Simulation summary

When ordered C-for-N substitution (1 per 8 N sites) in TiN in Fm-3m (neutral Ti8N7C cell of symmetry Fm-3m, in tension along [100], other stresses relaxed) is calculated with r2SCAN meta-GGA, the shortest Ti-N distance (among the unstrained crystal's neighbours, at the highest stress) is 2.06 Å, the longest Ti-N distance (among the unstrained crystal's neighbours, at the highest stress) is 2.70 Å, the shortest Ti-C distance (among the unstrained crystal's neighbours, at the highest stress) is 2.09 Å and the longest Ti-C distance (among the unstrained crystal's neighbours, at the highest stress) is 2.18 Å.